Simulation summary

compound  symmetry  case  functional  remark  result
aluminum–platinum neutral-atom pair in isolation  -  pair energy minus the sum of the isolated-atom energies, lowest state found  scalar-relativistic Hartree-Fock  not checked against measurements  interaction energy (0.25 Å apart) 9514.1 eV; interaction energy (0.3 Å apart) 6086.0 eV; interaction energy (0.35 Å apart) 4094.0 eV; interaction energy (0.4 Å apart) 2857.8 eV; interaction energy (0.45 Å apart) 2037.2 eV; interaction energy (0.5 Å apart) 1475.0 eV
Mg in place of one Al atom in the top plane of the Al/Ni-terminated NiAl(110) surface  -  -  BEEF-vdW on rescaled rev-vdW-DF2 geometries  the same calculation in rev-vdW-DF2 missed its lab check on pure metals  substitution energy (Mg taken from solid Mg, Al returned to solid Al) 0.34 eV; segregation energy (from the like site 4.2 Å deep, negative if this site is favored) -0.53 eV
Si  -  Si interstitial (Si_i), charge -1, spin 1/2, about C2v symmetry, nucleus: Si with 4 Si at 2.29 to 2.46 Å, part of the defect and with the most spin, mean of 2 alike  DD-PBE0 on HSE06 geometries  probably depends on the cell's size; sensitive to the k-mesh  net spin on the atom (in its Voronoi cell) 0.118 electrons
monoclinic HfO2  P21/c  Co on Hf's site, net spin 5 μB at charge 0 and 4 μB at charge -1  HSE06  the same atoms are lower as another defect; such values missed their lab check  effective phonon energy (charge 0, along the 0/-1 configuration coordinate) 27 meV; relaxation energy (charge -1, from the geometry of charge 0) 1.29 eV; Huang Rhys factor (charge -1, from the geometry of charge 0) 38; effective phonon energy (charge -1, along the 0/-1 configuration coordinate) 30 meV; emission width at 0 K (electron capture at charge 0) 0.53 eV
gaseous NiCpF  -  name: (cyclopentadienyl)fluoronickel  ωB97M-V without VV10//ωB97X-D3(BJ)  not checked against measurements  mean static electronic polarizability 10.9 Å³
the gas-phase ion-pair formation e⁻ + SnMe2(SiH3) → SnMe(SiH3)⁺ (rearranged) + CH3⁻ + e⁻  -  -  CCSD(T)//ωB97X-D3(BJ)  not checked against measurements  thermochemical threshold energy at 0 K 8.88 eV
TaF5 adsorbed on bare W(110)  -  coverage 0.88 per nm², intact  rev-vdW-DF2  the same calculation in r2SCAN+rVV10 missed its lab check; counts from the monomer, though the vapour can be largely dimers; at best metastable, as a reacted form is lower in r2SCAN+rVV10  adsorption energy (negative if bound) -1.77 eV
C1 Si1  P63mc, hexagonal  interstitial hydrogen at the (0001) quadruple Shockley stacking fault, (4,4) in Zhdanov notation,, 4H, Zhdanov symbol read toward the Si-face, q = +1, referenced to its lowest-energy site in bulk on the low-energy side of the polar stacking fault  PBEsol on rescaled r2SCAN geometries (VASP)  not checked against measurements; a relaxation didn't converge; uncertain by about 0.01 eV from the potential step across the fault  site energy (0.8 Å from the fault's middle towards the cation face, beside 1 C) 0.118 eV; site energy (4.7 Å from the fault's middle towards the anion face, beside 1 C) 0.067 eV